[r2SCAN meta-GGA] Ni3IrSb8 (nickel iridium antimonide) in #10: volume = 21.6 Å³ per atom
[r2SCAN meta-GGA] NiAlGe2 (nickel aluminum germanide) in #64: volume = 15.2 Å³ per atom